Simulation summary

Calculations on Sc in place of one Ti atom 4.6 Å below the Si/Ti-terminated C54-TiSi2(131) surface (axes a < b < c) with RPBE on rescaled rev-vdW-DF2 geometries (remark: the same calculation in rev-vdW-DF2 missed its lab check on pure metals) yield an E<sub>f</sub>(Sc_Ti) with respect to solid Sc and Ti of 0.74 eV. Calculations on the band of the N-C stretch of CH3 bonded to N (mixed with the C-C stretch of CH3 bonded to C; 3 modes per cell) at the reacting site after the step Si-H* + Hf(NEtMe)4 → Si-Hf(NEtMe)3* + HNEtMe on H-passivated Si<sub>0.5</sub>Ge<sub>0.5</sub>(100)-2×1 surface with one H atom per dimer atom (1.2 nm² cell) with r2SCAN+rVV10 (remark: one random arrangement of the alloy; the product may have lower forms) yield a mean length of the bonds involved in the stretch of 1.453 Å, an axial component of the bond's Cartesian interatomic force constant of 19.5 eV/Å² and a contribution of the assigned motion to the band of 39 %. With collision-limit rate theory on ωB97M-V//ωB97X-D3(BJ), we obtain for the gas-phase protolysis Co(acac)2 + HN(CH3)2 → Co(N(CH3)2)(acac) + Hacac (Hacac: acetylacetone (enol), acac: acetylacetonate) (remark: this method missed its lab check on rates; no saddle was found, and the real rate may be far lower) an upper bound on log10 k<sub>HPL</sub> at 100 °C (k in cm³/molecule/s) of -29.8, an upper bound on log10 k<sub>HPL</sub> at 200 °C (k in cm³/molecule/s) of -25.1, an upper bound on log10 k<sub>HPL</sub> at 300 °C (k in cm³/molecule/s) of -22.1 and an upper bound on log10 k<sub>HPL</sub> at 400 °C (k in cm³/molecule/s) of -19.9. With PBEsol ΔSCF on r2SCAN+rVV10 geometries, we obtain for a Cl atom (bonded to Cu of the surface) of reacted SiH2Cl2 (split into ClH2Si (on Cu and O) and Cl (on Cu)) on bare (111) face of Cu<sub>2</sub>O (coverage 0.81 per nm²) (remark: not checked against measurements; another termination may be more stable; the surface is metastable, as it has a lower form; includes a rearrangement of the slab; other products may be lower) a ΔBE(Cl 2p3/2) vs. Cl bonded to Si in SiH<sub>2</sub>Cl<sub>2</sub>(g) of -3.02 eV. Calculations on an As vacancy with extra F near the As-terminated In<sub>0.5</sub>Ga<sub>0.5</sub>As(001)/Al<sub>2</sub>O<sub>3</sub> interface (1.1 Å into the In0.5Ga0.5As from interface 1, the upper As-terminated (001) face of In0.5Ga0.5As against Al2O3) with HSE06 (remark: one site in one model) yield a net spin polarization N↑ − N↓ in charge state +2 of 0.00 μB, a distance from the F atom to its nearest bonded neighbor, Al, in the +2 charge state of 1.678 Å and an IAO charge on the fluorine atom (q = +2) of -0.59 e. With PBEsol on r2SCAN geometries, we obtain for Ir interstitial in a-Hf<sub>2</sub>Si<sub>2</sub>O<sub>5</sub>N<sub>2</sub> (charge +1, mean over cells) (remark: not checked against measurements; a learned potential made the glass; a lower path may be missing) a barrier to diffuse 10 Å from its lowest-energy site of 3.34 eV. Calculations on Al<sub>Zr</sub>-N<sub>O</sub> in HfZrO<sub>4</sub> in Pc (polar orthorhombic phase, Hf and Zr in alternate (001) planes, charge +3, at a 3-fold site of O, C1 symmetry, local vibrational mode: the highest of 2) with r2SCAN (remark: its lab check passed, but had no case like this) yield a ν<sub>harm</sub> of 1156 cm^-1 and a harmonic vibrational frequency with the defect's ¹⁴N replaced by ¹⁵N of 1134 cm^-1. With HSE06 on r2SCAN+rVV10 geometries, we obtain for NaCl-type AlN with 8.33% Mg and 8.33% Ge substitution on the cation sublattice (stress-free, one quasi-random Al40Mg4Ge4N48 cell) (remark: this method missed its lab check) a calculated band gap E<sub>g</sub> (counting any defect levels) of 4.21 eV. With HISS, we obtain for Cu_i point defect near the interface of a-Al<sub>2</sub>O<sub>3</sub> on a-InGaZnO<sub>4</sub> (1.2 Å into the amorphous InGaZnO4 from interface 1, bonded to 4 O at charge +3, bonded to 3 O at charge +1) (remark: one site in one model; shallow levels aren't counted) an equilibrium charge state for E<sub>F</sub> = E<sub>VBM</sub> of a-InGaZnO<sub>4</sub> of 3 e and a thermodynamically stable charge state for E<sub>F</sub> at the a-InGaZnO<sub>4</sub> CBM of 1 e. With r2SCAN on r2SCAN+rVV10 geometries, we obtain for a Ti atom (in Cl3Ti; bonded to 3 Cl, and to 2 O of the surface) of the adsorbed product of the step TiCl3* → TiCl2* + Cl* (earlier: TiCl4 dissociates at its bond to Cl) on bare monoclinic ZrO2(-111) (coverage 0.75 per nm²) (remark: the product may have lower forms) a ground-state QTAIM charge of Ti of 2.11 e. With LAK on r2SCAN geometries, we obtain for heavily oxygen-doped BAs (F-43m, 1.1×10²¹ dopant atoms/cm³ on 3.12% of the arsenic sites) (periodic array of neutral dopants, at the undoped r2SCAN lattice, site symmetry mm2, no spin-orbit coupling) (remark: not checked against measurements; another form is close in energy, and other methods may prefer it) a calculated average minority-spin in-gap impurity band energy relative to the VBM of 1.56 eV, a calculated bottom of the dopant-induced minority-spin band in the bandgap, referenced to the top of the valence band of 1.23 eV, a calculated minority-spin in-gap impurity band maximum above the valence band edge of 1.72 eV, a degree of filling of the minority-spin dopant band in the forbidden gap of 0.0 %, an O-projected weight of the in-gap impurity band (minority spin) of 5 % and a projection of the spin-down (minority) in-gap impurity band onto the atoms adjacent to O of 41 %. Calculations on the gas-phase ligand exchange Rh(C2H4)2(acac) + GeH4 → RhH(C2H4)2 + GeH3OC(CH3)(CHC(CH3)(O)) (acac: acetylacetonate) with ωB97M-V//ωB97X-D3(BJ) (remark: not checked against measurements) yield a ΔH<sub>rxn</sub> at 298 K of 150.1 kJ mol⁻¹, a free enthalpy of reaction Δ<sub>r</sub>G at 100 °C and 1 bar of 126.0 kJ mol⁻¹, a free enthalpy of reaction Δ<sub>r</sub>G at 200 °C and 1 bar of 119.3 kJ mol⁻¹, a free enthalpy of reaction Δ<sub>r</sub>G at 300 °C and 1 bar of 112.6 kJ mol⁻¹ and a free enthalpy of reaction Δ<sub>r</sub>G at 400 °C and 1 bar of 105.7 kJ mol⁻¹.